Task: estimate the r²SCAN result for an O atom (bonded to 1 In, 1 Ga and 1 Zn at 1.85 to 2.23 Å) in amorphous In-Ga-Zn oxide (In:Ga:Zn = 2:1:1) (defect-free, quenched sample 5) (remark: such values missed their lab check; a learned potential made the glass).
Answer: C_Q(¹⁷O) 3.50 MHz and electric field gradient asymmetry parameter 0.45

Task: estimate the LAK on r2SCAN geometries result for an O atom (bonded to 2 In and 2 Zn at 1.93 to 2.26 Å) in amorphous InGaZnO4 cooled from the melt at 270 K/ps (pristine structure from quench run 8) (remark: such values missed their lab check; a learned potential made the glass).
Answer: C_Q(¹⁷O) -1.43 MHz

Task: estimate the r²SCAN result for an O atom (bonded to 1 In, 1 Ga and 1 Zn; 3.10 Å from the defect) at an O vacancy (charge 0; the missing O was bonded to 1 In, 1 Ga and 2 Zn; nearest metals Zn at 1.5 Å, Ga at 1.7 Å, In at 1.9 Å, Zn at 2.6 Å and Zn at 3.6 Å) in amorphous In-Ga-Zn oxide (In:Ga:Zn = 2:1:2) (remark: such values missed their lab check; a learned potential made the glass).
Answer: C_Q(¹⁷O) 3.81 MHz and electric field gradient asymmetry parameter 0.80

Task: estimate the r²SCAN result for an O atom (bonded to 3 In and 1 Zn; 2.70 Å from the defect) at interstitial H (charge -1; as a hydroxyl; nearest metals In at 2.5 Å, In at 2.7 Å, Ga at 2.8 Å, In at 2.8 Å and In at 2.9 Å) in In-Ga-Zn oxide (amorphous, 2:2:1 metal atomic ratio) (remark: such values missed their lab check; a learned potential made the glass; metals trap two of the electrons, and in HSE06 such forms are almost never as stable as charge +1).
Answer: C_Q(¹⁷O) 1.87 MHz and electric field gradient asymmetry parameter 0.37

Task: estimate the LAK on r2SCAN geometries result for an O atom (bonded to 1 In, 1 Ga and 1 Zn; to 1 In, 1 Ga and 2 Zn without the defect; 3.10 Å from the defect) at interstitial H (charge +1; as a hydroxyl; nearest metals In at 2.5 Å, Zn at 2.5 Å, Zn at 2.5 Å, Ga at 2.7 Å and Ga at 3.0 Å) in In-Ga-Zn oxide (amorphous, 3:1:2 metal atomic ratio) (remark: such values missed their lab check; a learned potential made the glass).
Answer: C_Q(¹⁷O) 3.57 MHz

Task: estimate the r²SCAN result for an O atom (bonded to 4 In; 3.32 Å from the defect) at an O vacancy (charge 0; the missing O was bonded to 3 In; nearest metals In at 1.9 Å, In at 2.4 Å, In at 3.1 Å, In at 3.7 Å and In at 3.8 Å) in amorphous In2O3 (remark: such values missed their lab check; a learned potential made the glass; the structure isn't a minimum in HSE06; it may ionize in a larger cell; includes a lasting rearrangement of the glass).
Answer: C_Q(¹⁷O) -2.41 MHz and electric field gradient asymmetry parameter 0.52

Task: estimate the LAK on r2SCAN geometries result for an O atom (bonded to 2 In and 1 Ga; 2.52 Å from the defect) at interstitial H (charge -1; as H on metal; nearest metals In at 1.9 Å, In at 2.0 Å, Ga at 2.8 Å, Ga at 3.0 Å and In at 3.1 Å) in In-Ga-Zn oxide (amorphous, 10:1:1 metal atomic ratio) (remark: such values missed their lab check; a learned potential made the glass; usually not the lowest form at this charge).
Answer: C_Q(¹⁷O) 4.67 MHz

Task: estimate the r²SCAN result for an O atom (bonded to 2 Ga and 1 Zn; to 2 Ga and 2 Zn without the defect; 3.82 Å from the defect) at an O vacancy (charge +2; the missing O was bonded to 1 In, 1 Ga and 1 Zn; nearest metals Zn at 1.7 Å, Ga at 2.0 Å, In at 2.3 Å, Ga at 2.6 Å and Ga at 2.8 Å) in In-Ga-Zn oxide (amorphous, 1:3:2 metal atomic ratio) (remark: such values missed their lab check; a learned potential made the glass).
Answer: C_Q(¹⁷O) 5.26 MHz and electric field gradient asymmetry parameter 0.53

Q: What does LAK on r2SCAN geometries give for an O atom (bonded to 3 Ga at 1.85 to 1.98 Å) (the lower in coupling of 2 such) in amorphous Ga2O3 (pristine structure from quench run 4) (remark: such values missed their lab check; a learned potential made the glass)?
A: The C_Q(¹⁷O) is 4.88 MHz.

Task: estimate the r²SCAN result for an O atom (bonded to 2 In and 1 Zn at 1.90 to 2.11 Å) in In-Ga-Zn oxide (amorphous, 5:1:3 metal atomic ratio) (pristine structure from quench run 1) (remark: such values missed their lab check; a learned potential made the glass).
Answer: C_Q(¹⁷O) 3.99 MHz and electric field gradient asymmetry parameter 0.48

Task: estimate the LAK on r2SCAN geometries result for an O atom (bonded to 4 Zn; 3.21 Å from the defect) at an O vacancy holding two H (charge 0; as two H on metals; the missing O was bonded to 1 Ga and 2 Zn; nearest metals Zn at 1.8 Å, Zn at 1.9 Å, Ga at 2.4 Å, Zn at 3.3 Å and Ga at 3.3 Å) in In-Ga-Zn oxide (amorphous, 1:1:4 metal atomic ratio) (remark: such values missed their lab check; a learned potential made the glass).
Answer: C_Q(¹⁷O) 3.61 MHz

Q: What does HSE06 on r2SCAN geometries give for an O atom (bonded to 2 In and 2 Ga; 3.79 Å from the defect) at interstitial H (charge -1; as a hydroxyl; nearest metals Ga at 2.4 Å, Ga at 2.5 Å, Ga at 2.9 Å, In at 3.1 Å and Ga at 3.3 Å) in In-Ga-Zn oxide (amorphous, 1:4:1 metal atomic ratio) (remark: such values missed their lab check; a learned potential made the glass; metals trap two of the electrons, and in HSE06 such forms are almost never as stable as charge +1)?
A: The C_Q(¹⁷O) is -2.23 MHz.

Task: estimate the r²SCAN result for an O atom (bonded to 1 In and 2 Ga; 3.48 Å from the defect) at an O vacancy (charge 0; the missing O was bonded to 1 In and 2 Ga; nearest metals Ga at 1.6 Å, In at 2.2 Å, Ga at 3.1 Å, Ga at 3.7 Å and In at 3.8 Å) in amorphous In-Ga oxide (In:Ga = 1:1) (remark: such values missed their lab check; a learned potential made the glass; the sign means little, as η is near 1).
Answer: C_Q(¹⁷O) -3.29 MHz and electric field gradient asymmetry parameter 0.99

Task: estimate the HSE06 on r2SCAN geometries result for an O atom (bonded to 1 In, 2 Ga and 1 Zn; 2.89 Å from the defect) at an O vacancy (charge 0; the missing O was bonded to 1 In, 1 Ga and 1 Zn; nearest metals Ga at 1.5 Å, Zn at 1.6 Å, In at 2.1 Å, In at 3.2 Å and In at 3.4 Å) in amorphous In-Ga-Zn oxide (In:Ga:Zn = 4:2:3) (remark: such values missed their lab check; a learned potential made the glass).
Answer: C_Q(¹⁷O) -2.03 MHz

Task: estimate the r²SCAN result for an O atom (bonded to 1 In and 3 Zn; 3.26 Å from the defect) at an O vacancy holding one H (charge -1; as H on metal; the missing O was bonded to 1 In, 1 Ga and 2 Zn; nearest metals In at 1.7 Å, In at 2.1 Å, Zn at 2.2 Å, Ga at 2.7 Å and Zn at 3.2 Å) in In-Ga-Zn oxide (amorphous, 1:1:2 metal atomic ratio) (remark: such values missed their lab check; a learned potential made the glass; metals trap two of the electrons, and in HSE06 such forms are almost never as stable as charge +1; includes a lasting rearrangement of the glass).
Answer: C_Q(¹⁷O) -0.95 MHz and electric field gradient asymmetry parameter 0.80

Q: What does LAK on r2SCAN geometries give for an O atom (neighbours Zn at 1.84 Å (which has 4 O), Zn at 1.84 Å (4 O), In at 2.11 Å (4 O); H at 2.26 Å; 2.26 Å from the defect) at an O vacancy holding one H (charge -1; as H on metal; the missing O was bonded to 1 In and 3 Zn; nearest metals In at 1.4 Å, Zn at 1.8 Å, Zn at 2.1 Å, Zn at 2.7 Å and Zn at 3.3 Å) in a-In-Zn-O (cation ratio In:Zn = 1:3) (remark: such values missed their lab check; a learned potential made the glass; it may ionize in a larger cell; metals trap two of the electrons, and in HSE06 such forms are almost never as stable as charge +1)?
A: The C_Q(¹⁷O) is 5.60 MHz and the electric field gradient asymmetry parameter is 0.23.

Q: What does r²SCAN give for an O atom (bonded to 2 In and 2 Ga at 1.87 to 2.57 Å) in a-In-Ga-O (cation ratio In:Ga = 1:5) (pristine structure from quench run 2) (remark: such values missed their lab check; a learned potential made the glass)?
A: The C_Q(¹⁷O) is 3.39 MHz and the electric field gradient asymmetry parameter is 0.86.

Task: estimate the r²SCAN result for an O atom (bonded to 3 In and 1 Zn at 1.92 to 2.39 Å) in In-Ga-Zn oxide (amorphous, 1:2:1 metal atomic ratio) (pristine structure from quench run 3) (remark: such values missed their lab check; a learned potential made the glass; the sign means little, as η is near 1).
Answer: C_Q(¹⁷O) 1.91 MHz and electric field gradient asymmetry parameter 0.96

Task: estimate the LAK on r2SCAN geometries result for an O atom (bonded to 3 In and 1 Ga at 1.96 to 2.27 Å) in In-Ga-Zn oxide (amorphous, 4:1:1 metal atomic ratio) (pristine structure from quench run 3) (remark: such values missed their lab check; a learned potential made the glass).
Answer: C_Q(¹⁷O) 1.90 MHz

Q: What does HSE06 on r2SCAN geometries give for an O atom (bonded to 1 Ga and 3 Zn at 1.86 to 2.47 Å) in In-Ga-Zn oxide (amorphous, 1:3:6 metal atomic ratio) (pristine structure from quench run 4) (remark: such values missed their lab check; a learned potential made the glass)?
A: The C_Q(¹⁷O) is 2.98 MHz.